Simulation summary

180° domain wall on the (10-10) plane in wurtzite AgI, the zigzag inversion boundary IDB*
functional: r2SCAN+rVV10
remark: not checked against measurements
ΔP across the domain wall: 43.6 μC/cm²

the 180° domain wall on (21-30) in wurtzite CuI, an IDB* with a kink every 2½ cells, whose step moves those kinks, at -3% biaxial strain across the polar axis
functional: r2SCAN+rVV10
remark: not checked against measurements
ΔP across the domain wall: 58.5 μC/cm²

the 180° domain wall on (010) in polar orthorhombic (Pca21) ZrO2, with the tetragonal pattern reversed and the polar layers shifted by half a cell, strained across the polar axis by 0% along a and -1.5% along b
functional: PBEsol
remark: not checked against measurements
polarization change across the domain wall, O staying in its cation tetrahedron: 114.6 μC/cm²

180° domain wall on (010) in polar orthorhombic (Pca21) HfO2, with the tetragonal pattern reversed and the polar layers shifted by half a cell, strained across the polar axis by 0% along a and -1.5% along b
functional: PBEsol
remark: not checked against measurements
polarization change across the domain wall, O staying in its cation tetrahedron: 113.5 μC/cm²

180° domain wall on (010) in polar orthorhombic (Pca21) Hf0.5Zr0.5O2, with the tetragonal pattern reversed and the polar layers shifted by half a cell, cations ordered in planes that alternate along c, at +1% biaxial strain across the polar axis
functional: r2SCAN+rVV10
remark: not checked against measurements
polarization change across the domain wall, O staying in its cation tetrahedron: 100.6 μC/cm²
excess length normal to the domain wall: 4 pm